Crystal & Symmetry & System & Method & Result \\
\hline
TiWMo2Se6Te2 & Cm & +1% biaxial strain in the (100) plane & PBE+D3(BJ) & unit cell dimension a 26.43 Å; lattice parameter b 3.370 Å; unit-cell edge length c 5.909 Å; ρ 7.459 g/cm^3; mean nearest-neighbour distance 2.566 Å; minimum distance from W to its nearest neighbors 2.536 Å \\
AgAlSSe & R3m & +3% biaxial strain in the (0001) plane, other dimensions held & DFT-PBE & mean nearest-neighbour distance 2.368 Å; minimum distance from S to its nearest neighbors 2.182 Å; longest S bond length in the first coordination shell 2.182 Å \\